| Crystal | System | Theory | Remark | Log10 of the forward rate constant in s⁻¹ (200 °C) | Log10 of the forward rate constant in s⁻¹ (300 °C) | Log10 of the forward rate constant in s⁻¹ (400 °C) | Log10 of the backward rate constant in s⁻¹ (300 °C, per site at unit coverages) |
|---|---|---|---|---|---|---|---|
| the reaction SiH* → H* + Si* on Ir(100) | - | harmonic transition-state theory on RPBE//rev-vdW-DF2 | - | 4.5 | 6.0 | 7.1 | 5.4 |
| elementary step PF2O* + * → PFO* + F* on Rh(100) | - | harmonic transition-state theory on RPBE//rev-vdW-DF2 | - | 2.5 | 4.3 | 5.5 | 5.4 |
| the reaction CH3OH* → CH3O* + H* on Ru(10-15) precovered with 1.8 (EtCp) per nm² | 1.69 nm² cell | harmonic transition-state theory on optB88-vdW//rev-vdW-DF2 | the same calculation in rev-vdW-DF2 missed its lab check on clean surfaces' barriers | 9.3 | 10.0 | 10.4 | 0.4 |